DFT results

According to r2SCAN, NaRhSi (space group P4/nmm) has a shear modulus of elasticity of 36 GPa and an elastic modulus (E) of 90 GPa.
At the r2SCAN level, Ca3Al2Hf2SiO12 (space group I41/acd) shows a shear modulus of elasticity of 81 GPa and an elastic modulus (E) of 204 GPa.
According to PBEsol, Pd2HfGa (space group P63/mmc) has a shear modulus of elasticity of 58 GPa and an elastic modulus (E) of 156 GPa.
At the r2SCAN level, ZrW3Zn (space group P4/nmm) shows a shear modulus of elasticity of 91 GPa and an elastic modulus (E) of 236 GPa.
At the r2SCAN level, RhPO4 (space group Cmcm) shows a shear modulus of elasticity of 82 GPa and an elastic modulus (E) of 207 GPa.
At the r2SCAN+U level, K2Ba(VO)2(P2O7)2 (space group Cm) shows a shear modulus of elasticity of 30 GPa and an elastic modulus (E) of 76 GPa.
At the PBEsol level, NaNi17CuIn36Sn5 (space group P1) shows a shear modulus of elasticity of 46 GPa and an elastic modulus (E) of 118 GPa.
At the r2SCAN level, Cu21W11Se4S40 (space group P1) shows a shear modulus of elasticity of 15 GPa and an elastic modulus (E) of 36 GPa.
According to r2SCAN, In8W7Se15S7 (space group P3) has a shear modulus of elasticity of 14 GPa and an elastic modulus (E) of 35 GPa.
At the r2SCAN level, MnB4 (space group Pnnm) shows a shear modulus of elasticity of 263 GPa and an elastic modulus (E) of 602 GPa.
At the r2SCAN level, Y3Ir2In3 (space group P-62m) shows a shear modulus of elasticity of 38 GPa and an elastic modulus (E) of 101 GPa.
At the r2SCAN level, Sr4Pb4FeAl3V4O24 (space group P-43m) shows a shear modulus of elasticity of 93 GPa and an elastic modulus (E) of 238 GPa.
At the r2SCAN level, Ba10RuO11 (space group Immm) shows a shear modulus of elasticity of 37 GPa and an elastic modulus (E) of 97 GPa.
At the r2SCAN+U level, Ni7CrNb16O48 (space group C2) shows a shear modulus of elasticity of 75 GPa and an elastic modulus (E) of 194 GPa.
At the r2SCAN+rVV10 level, yttrium monoxide (YO) (space group P4/nmm) shows a shear modulus of elasticity of 30 GPa and an elastic modulus (E) of 77 GPa.
According to r2SCAN, Pd2Th5O12 (space group Cmmm) has a shear modulus of elasticity of 80 GPa and an elastic modulus (E) of 211 GPa.